Calculated properties

ZrIrPt2 in P4/mmm, neutral N interstitial, 32-atom cell, from the pure elements; DFT-HSE06 (remark: doubtful: it includes the strain energy of another functional's geometry); formation energy: 2.10 eV
tetragonal MgLa3In12 in P4/mmm, #123, Sr_La center (site 1 of 2), 1 in 6; DFT-r2SCAN; a: 4.776 Å; c-axis length: 18.55 Å; average distance from the impurity site to the 12 nearest atoms: 3.394 Å; relative change in volume per atom: 0.345 %
tetragonal Sc3BiTe2 in I4/mmm, #139, (110) surface plane, 11.7 Å film; r²SCAN-L (remark: doubtful: it includes the strain energy of another functional's geometry); surface energy: 0.32 J m⁻²
tetragonal CaWO4 in I41/a, #88, Mn_Ca center, 1 in 8; PBEsol+DMFT; maximum PM-phase persistent d-shell moment: 4.885 Bohr magnetons; largest instantaneous d-electron local moment: 4.897 Bohr magnetons